DFT results

TaNbC2 (tantalum niobium carbide) in R-3m, no. 166
functional: PET-OMAD-S (machine-learned potential)
atomic volume: 11.0 Å3/atom